DFT results

Crystal & Space group & Method & Result \\
\hline
ZrTiV$_{2}$O$_{6}$ & R3, rhombohedral & r2SCAN+U & largest atom-resolved magnetic moment 2.13 Bohr magnetons; μ$_{0M}$ 0.00 T; energy of the lowest non-ferromagnetic order relative to the ferromagnetic state -152 meV per magnetic atom \\
In2WO4 & P-3m1 & r²SCAN & cell volume per atom 19 Å³/atom \\